DFT results

Task: estimate the PBEsol result for Cs$_4$Pb$_4$Br$_{11}$Cl [Pm, no. 6].
Answer: average nearest-neighbor distance for bromine atoms 2.971 Å and average nearest-neighbor distance for chlorine atoms 2.949 Å